Calculated properties

r²SCAN gives La2Ag3Al [Cm] a mean distance d_avg of the 10 nearest atoms from the Al site of 3.116 angstrom.